Simulation summary

Crystal  Space group  Case  Functional  Remark  Result
BaO3Sr2(100)  #71  film thickness 3.7 Å  PBEsol  -  ionization potential 3.13 eV
TaMoSiC3  P3m1  -  LDA  -  average DOS within approximately ±0.4 eV of the Fermi level 0.499 states/eV per atom
MoV3(010)  #63  film thickness 4.2 Å  r²SCAN+SOC  -  average DOS within approximately ±0.2 eV of the Fermi level 1.528 states/eV per atom
Cu2ErSi2(100)  #139  film thickness 3.9 Å  SOGGA  doubtful: it includes the strain energy of another functional's geometry  surface formation energy 1.70 J m-2
CoNi3Cu2  P-3m1  (0001) surface, 12.2 Å film  HSE06  -  computed energy band gap 0.00 eV
AsAuBi2  #160  Sn_Bi (site 1 of 2), dopant: Sn, 7.14%  OFR2  -  average DOS within approximately ±0.4 eV of the Fermi level 0.446 states/eV per atom
In2Al6P5As3  P3m1  neutral In vacancy (next to 4 P), 64-atom cell  MS1  -  computed highest occupied to lowest unoccupied eigenvalue gap 0.000 eV
Zr2N2O  C2/m  neutral Zr vacancy (5-fold site), 30-atom cell  DD-r²SCANH  doubtful  computed max. energy gap near E_F 1.568 eV
AgCoCu2(11-20)  #160  film thickness 7.8 Å  PBEsol  -  total magnetic moment per atom 0.42 μ_B/atom
Ti3NbAl12  Im-3m  -  HSE06  -  computed energy band gap 0.00 eV
CaIrP  #198  -  PET-MAD-S 1.6 (machine-learned potential)  -  cell volume per atom 19.7 Å³ per atom
NaAg4Cl5  I4/mmm  (100) surface, 3.9 Å film  HSE06  -  computed minimum direct band gap 3.473 eV